Computed values

At the DD-PBE0 on HSE06 geometries level, substitutional Ag in Si-I (charge -1, spin 1, about C3v symmetry, nucleus: Si with 4 Si at 2.36 Å, 7.69 Å from the atom with the most spin, mean of 6 alike) (remark: the ground state is unsure) shows a net spin on the atom (in its Voronoi cell) of 0.015 electrons.